formula & space group & functional & energy of formation [eV/atom] \\
\hline
triclinic CsCoRuF6 & P-1 & r2SCAN+U & -2.36 \\